Computed values

formula; space group; method; result
C2HCl5; #14; r2SCAN+rVV10; "electron effective mass along b 2.3 m0; electron m* at 20° relative to the a axis 2.7 m0; electron effective mass along [101] 3.7 m0"
K2Pt(CN)6; #162; r2SCAN; "in-plane (ab) electron effective mass 17 m0; conduction-band effective mass along c 5.2 m0"